Simulation summary

| Crystal | Space group | Method | Bulk modulus [GPa] |
|---|---|---|---|
| SnAlTi2 | I-4m2 | PET-OMat-S (machine-learned potential) | 109 |
| RbScGeBr6 | P312 | PET-OMat-S (machine-learned potential) | 12 |